Cs7Ni4F15 (P2_1/c) by r²SCAN+U => calculated min. direct gap 5.10 eV
Ra2InRuO6 (Fm-3m) by HSE => calculated min. direct gap 2.48 eV